When the band of the O-H stretch of OH bonded to Ta (3 modes per cell) at the reacting site before the step Ta-O-H* + HfCl4 → Ta-O-HfCl3* + HCl (earlier: TaCl5 binds at O-H and loses Cl as HCl, then H2O replaces the grafted group's Cl with OH, releasing HCl (four times)) on α-cristobalite SiO2(101) with 4.9 single silanols per nm² (1.6 nm² cell) is calculated with r²SCAN+rVV10, the mean length of the stretching bonds is 0.962 Å and the Cartesian force constant between the bond's two atoms (along the bond) is 49.8 eV/Å².